Zn2Ta2O7 in C2/m / r2SCAN+SOC / spin-orbit-induced spin splitting in the valence band: 0.00 meV / spin-splitting coefficient α_VB: 0.00 eV Å / SOC-induced conduction-band spin splitting: 0.00 meV / spin-splitting parameter α of the conduction band: 0.00 eV Å
tetragonal HfPd5P in P4/mmm, #123 / r2SCAN meta-GGA / interband part of Im ε(ω) at a photon energy of 0.5 eV: 23 / interband part of Im ε(ω) at a photon energy of 0.75 eV: 25 / interband part of Im ε(ω) at a photon energy of 1 eV: 21 / interband part of Im ε(ω) at a photon energy of 1.25 eV: 25 / interband part of Im ε(ω) at a photon energy of 1.5 eV: 29 / interband part of Im ε(ω) at a photon energy of 2 eV: 27
monoclinic C10H18BrNO4S in P21, #4 / r2SCAN+rVV10 / calculated smallest direct band-gap energy E_g,dir: 3.79 eV
cubic NiPtZn2 in Fm-3m, #225 / r2SCAN meta-GGA / magnitude of the spin contribution to the nickel magnetic moment in the presence of SOC: 0.35 μ_B / total spin magnetization with SOC: 0.38 μB per formula unit
monoclinic Ni4Ge3Si in Pm, #6 / r2SCAN meta-GGA / interband ε_2 averaged over 800–2500 nm: 20
monoclinic Ba3Au2In4 in C2/m, #12 / r2SCAN meta-GGA / bulk elastic modulus: 37 GPa
orthorhombic La4GaSbO in Cmcm, #63 / r2SCAN+rVV10 / plasma frequency: 2.14 eV / rms band velocity at the Fermi level: 2.75 ×10⁵ m/s / product of resistivity and mean free path: 31.7 ×10⁻¹⁶ Ω m² / ω_p,min: 1.76 eV / maximum Drude plasma frequency: 2.52 eV / ρ × λ (best axis): 23.3 ×10⁻¹⁶ Ω m²
cubic Ba2ScHfS6 in Fm-3m, #225 / r2SCAN+rVV10 / average volume per atom: 24.7 Å^3/atom
Y3BiS6 in R-3 / r2SCAN+rVV10 / VB1–VB2 splitting: 0.43 eV
tetragonal SrPt2Sb2 in I4/mmm, #139 / r2SCAN meta-GGA / electronic density of states at the Fermi level N(E_F): 0.36 per eV per atom
tetragonal Y2Pd4GaSi3 in P-4m2, #115 / r2SCAN meta-GGA / interband part of Im ε(ω) at a photon energy of 0.5 eV: 77 / interband part of Im ε(ω) at a photon energy of 0.75 eV: 39 / interband part of Im ε(ω) at a photon energy of 1 eV: 28 / interband part of Im ε(ω) at a photon energy of 1.25 eV: 18 / interband part of Im ε(ω) at a photon energy of 1.5 eV: 14 / interband part of Im ε(ω) at a photon energy of 2 eV: 11
Sr3SbBO3 in P63/mmc / r2SCAN meta-GGA / n-type DOS effective mass: 2.0 m_e / effective density of states in the conduction band at 300 K: 6.8e+19 per cm³ / gap to the next-higher conduction band: 0.03 eV / hole mass: 3.5 m_e / hole density-of-states effective mass: 6.9 m_e / effective density of states in the valence band at 300 K: 4.5e+20 per cm³